Computed values

## AuPd₃Ca₂As₄ in P4̄m2, tetragonal
r2SCAN meta-GGA results
field gradient Vzz (Au): -0.86 ×10²¹ V/m²
field gradient's asymmetry (Au): 0.00

## Sn₄Pt₂Sr₃ in C2/m, monoclinic
r2SCAN meta-GGA results
field gradient Vzz (Pt): 38.6 ×10²¹ V/m²
field gradient's asymmetry (Pt): 0.25

## Pt₂MgSc in Cmmm, orthorhombic
r2SCAN meta-GGA results
field gradient Vzz (Pt): -13.2 ×10²¹ V/m²
field gradient's asymmetry (Pt): 0.17

## Al₃Au₂IrTi₂Hf in Amm2, orthorhombic
r2SCAN meta-GGA results
field gradient Vzz (Ir): -14.7 ×10²¹ V/m²
field gradient's asymmetry (Ir): 0.26
quadrupole coupling size (Ir): 289 MHz
highest NQR line (Ir): 146 MHz

## OsAcNa₂O₆ in P2₁/c, monoclinic
r2SCAN meta-GGA results
field gradient Vzz (Os): 10.8 ×10²¹ V/m²
field gradient's asymmetry (Os): 0.67
quadrupole coupling size (Os): 225 MHz
highest NQR line (Os): 121 MHz

## Pt₂CoSc₄ in R3̄m, rhombohedral
r2SCAN meta-GGA results
field gradient Vzz (Pt): -1.82 ×10²¹ V/m²
field gradient's asymmetry (Pt): 0.12

## Pt₂Ni₃ in I4/mmm, tetragonal
r2SCAN meta-GGA results
field gradient Vzz (Pt): 3.57 ×10²¹ V/m²
field gradient's asymmetry (Pt): 0.00

## C₁₆H₁₀HgN₄S₄ in C2, monoclinic
r2SCAN+rVV10 results
field gradient Vzz (Hg): -68.0 ×10²¹ V/m²
field gradient's asymmetry (Hg): 0.03
quadrupole coupling size (Hg): 637 MHz
highest NQR line (Hg): 318 MHz

## CaZrIr4 in F-43m
r2SCAN meta-GGA results
field gradient Vzz (Ir): -21.4 ×10²¹ V/m²
field gradient's asymmetry (Ir): 0.00
quadrupole coupling size (Ir): 423 MHz
highest NQR line (Ir): 211 MHz

## GaAuMgCa in C2/m, monoclinic
r2SCAN meta-GGA results
field gradient Vzz (Au): 12.0 ×10²¹ V/m²
field gradient's asymmetry (Au): 0.95
quadrupole coupling size (Au): 159 MHz
highest NQR line (Au): 90.4 MHz

## CeIrPtSi2 in P4/nmm
r2SCAN meta-GGA results
field gradient Vzz (Ir): -6.33 ×10²¹ V/m²
field gradient's asymmetry (Ir): 0.04
quadrupole coupling size (Ir): 125 MHz
highest NQR line (Ir): 62.4 MHz

## CsOsP₂O₈ in P3̄, trigonal
r2SCAN meta-GGA results
field gradient Vzz (Os): -2.95 ×10²¹ V/m²
field gradient's asymmetry (Os): 0.45